{"formula": "tetragonal FePtPdNi", "sg": "I-4m2", "case": "neutral Ni-on-Pd antisite defect, 32-atom supercell", "xc": "PBEsol", "density of states within about 0.4 eV of the Fermi level [states/eV per atom]": 1.051, "spin polarisation near the Fermi level [%]": -33.90, "net spin moment of the cell [μB]": 34.6, "largest spin moment on one atom [μB]": 3.093}
{"formula": "rhombohedral Hf2Zr2VN5", "sg": "R-3m", "case": "O-on-N substitution (next to 3 Hf and 3 Zr), on 1 of 20 sublattice sites", "xc": "PBEsol", "remark": "doubtful: the cells may differ in a second way, such as a distortion that only some of them made, so their differences needn't come from the stated change", "density of states within about 0.4 eV of the Fermi level [states/eV per atom]": 0.398}